Computed values

Task: estimate the harmonic transition-state theory on r²SCAN+rVV10//rev-vdW-DF2 result for the reaction SiH2I2* → SiH2I* + I* on Ni/Si-terminated NiSi(111) precovered with 6.9 Cl per nm² (1.16 nm² cell) (remark: the same calculation in rev-vdW-DF2 missed its lab check on clean surfaces' barriers; it may split as it lands; the barrier may be too low, as DFT didn't follow the whole path).
Answer: log10 k_f(200 °C) in s⁻¹ -1.1, log10 k_f(300 °C) in s⁻¹ 1.3 and log10 k_f(400 °C) in s⁻¹ 2.9

Task: estimate the harmonic transition-state theory on RPBE//rev-vdW-DF2 result for the reaction Mo(N(CH3)2)4* → Mo(CH3NCH2)(N(CH3)2)3* + H* on Mo(110) precovered with 14.3 Zn per nm² (1.75 nm² cell) (remark: the barrier may be too high, as the path starts above the reactants' lowest state; may be too fast, as any rise to the separated fragments isn't counted).
Answer: log10 k_f(200 °C) in s⁻¹ -22.4, log10 k_f(300 °C) in s⁻¹ -16.8, log10 k_f(400 °C) in s⁻¹ -12.8 and log10 of the fraction of gas-phase collisions with the surface that lead to reaction at 300 °C -34.0

Task: estimate the harmonic transition-state theory on r²SCAN+rVV10//rev-vdW-DF2 result for Si3H8* + F* → SiH3SiH2SiH2* + HF* on Ti5Si3(0001) (Si/Ti termination) (remark: the same calculation in rev-vdW-DF2 missed its lab check on barriers; run without spin, with rev-vdW-DF2's change with spin added; the program warned about an electronic state; a much lower path may exist; only an estimate, as no saddle converged).
Answer: log10 of the forward reaction rate per site in s⁻¹ at unit coverages and 200 °C -13.1, log10 of the forward reaction rate per site in s⁻¹ at unit coverages and 300 °C -8.5 and log10 of the forward reaction rate per site in s⁻¹ at unit coverages and 400 °C -5.3

Q: What does harmonic transition-state theory on rev-vdW-DF2 give for the reaction H2* → 2 H* on Al-terminated Al3Ti(110) precovered with 17.1 Al per nm² (1.4 nm² of surface per periodic cell) (remark: this method missed its lab check on clean surfaces' barriers; DFT didn't follow the whole path)?
A: The log10 k_f(200 °C) in s⁻¹ is 0.4, the log10 k_f(300 °C) in s⁻¹ is 2.0, the log10 k_f(400 °C) in s⁻¹ is 3.1, the log₁₀(k_−1/s⁻¹), reverse step, per site with θ = 1 for each reacting adsorbate, T = 300 °C is 6.4 and the log10 of the fraction of gas-phase collisions with the surface that lead to reaction at 300 °C is -9.2.